Computed values

| Compound | Space group | Case | Method | Distance from the Gd atom to its nearest neighbour, P (charge 0) [Å] | Displacement of the Gd atom from the lattice site (charge 0) [Å] |
|---|---|---|---|---|---|
| GaAl3P4 | P-43m | Gd on Ga's site, an ordered alloy | DD-RSH-CAM | 2.67 | 0.03 |